First-principles data

According to hybrid DFT (HSE06), α-AgGaO₂ has a formation energy of -1.3 eV/atom.

At the DFT-PBEsol level, NbMoIr₂Co₄ [C2] (SL with (m, n) = (2, 2)) shows a density of states within about 0.4 eV of the Fermi level of 0.842 states/eV per atom, a spin polarisation near the Fermi level of -0.57 % and a largest spin moment on one atom of 0.373 μB.

At the vdW-DF3-opt1 level, TaTi [P-3m1] (2 + 2 superlattice) shows a volume of 17 Å³/atom.

At the OFR2 level, MnFePtNi3 [Pmmm] (1 + 1 superlattice) shows a density of states within about 0.4 eV of the Fermi level of 1.024 states/eV per atom, a spin polarisation near the Fermi level of -35.11 % and a largest spin moment on one atom of 3.457 μB.

At the r2SCAN+SOC level, Ti₆SnGeN₂ [C2/m] (SL with (m, n) = (2, 2)) (remark: doubtful: it includes the strain energy of another functional's geometry) shows a formation energy of -1.2 eV/atom.

At the AM05 level, Zr₂FeZn [P4/mmm] shows a density of states within about 0.4 eV of the Fermi level of 0.761 states/eV per atom, a spin polarisation near the Fermi level of 14.32 % and a largest spin moment on one atom of 0.736 μB.

According to mBJ, YAuO₂ [P6₃/mmc] (remark: doubtful) has a mean electron effective mass of 0.53 m_e.

At the vdW-DF-cx level, Hf₂Fe₂Ir₂AlGa [P4̄m2] (SL with (m, n) = (1, 1)) shows a density of states within about 0.4 eV of the Fermi level of 0.304 states/eV per atom.

Experimentally, Mn (phase not stated) has a band gap of 0 eV (a metal, no gap). At the vdW-DF-C09 level, Mn [P6/mmm] shows a theoretical band gap of 0.0 eV.

At the DFT (r2SCAN) level, Sc₂AlGaN₄ [Pm] (SL with (m, n) = (3, 3)) shows an onset of strong absorption (10 per μm) of 4.182 eV, a reflectance at 589 nm of 18.39 %, a refractive index at 589 nm of 2.502, an extinction coefficient at 589 nm of 0.000, a refractive index at 193 nm of 2.343 and an extinction coefficient at 193 nm of 1.910.

According to r2SCAN+D3(BJ), HfZrTi₂Te₈ [P2/m] (SL with (m, n) = (2, 2)) has a density of states within about 0.4 eV of the Fermi level of 0.383 states/eV per atom.

At the mBEEF level, ordered BaMg₀.₇₅Cd₀.₂₅ [Im3̄m] shows a density of states within about 0.4 eV of the Fermi level of 0.928 states/eV per atom.